Computed values

Compound, Space group, Case, Theory, Remark, Result
Bi3O3(AsO4), R3m, -, r2SCAN meta-GGA, signs depend on the cell's orientation, SHG coefficient d33 -6.84 pm/V; SHG coefficient d22 -4.88 pm/V; SHG coefficient d31 -4.37 pm/V
Cu2TiS3, C2/m, -, r2SCAN meta-GGA, -, root mean square displacement (RMSD) of Cu along the crystallographic a axis at 298 K 0.121 Å; root-mean-square displacement of copper atoms along b at 298 K 0.142 Å; rms displacement of Cu along c at 298 K 0.120 Å; root mean square displacement (RMSD) of Ti along the crystallographic a axis at 298 K 0.088 Å; root-mean-square displacement of titanium atoms along b at 298 K 0.092 Å; rms displacement of Ti along c at 298 K 0.094 Å
SrCaTi2O6, Pmc21, holes, HSE06 + spin-orbit coupling, -, Seebeck coefficient α for a doping density of 1e+18/cm³ at 900 K 872 uV/K; Seebeck coefficient α for a doping density of 1e+19/cm³ at 900 K 674 uV/K; Seebeck coefficient α for a doping density of 1e+20/cm³ at 900 K 475 uV/K; Seebeck coefficient α for a doping density of 1e+21/cm³ at 900 K 278 uV/K
Cd4Te3Se, P-43m, "XPS Cd 3d signal, reference: cadmium, in space group 194", r2SCAN meta-GGA, -, EB referred to the valence-band maximum (VBM) 404.56 eV; core-level shift (CLS) -0.64 eV; initial-state core-level shift -1.48 eV; final-state relaxation component of ΔBE 0.85 eV